DFT results

rhombohedral B₃N₂As (No. 155), -2.25% biaxial strain in the (0001) plane, other dimensions held | r²SCAN+rVV10 | calculated Eg (direct): 1.836 eV
gamma-GeTe, at 1 GPa | mBEEF (remark: doubtful: the cell's symmetry or starting geometry may have kept it from a lower structure) | onset of the high-absorption region (α ≥ 10/μm): 0.456 eV | optical reflectance for 589 nm light: 80.47 % | refractive index at 589 nm: 2.894 | absorption index k at 589 nm: 6.641 | refractive index at 193 nm: 1.907 | absorption index k at 193 nm: 1.638; vs experiment: GeTe (distorted rock-salt, R3m) at ambient pressure: refractive index = 6 (electronic part, low-frequency (long-wavelength) limit)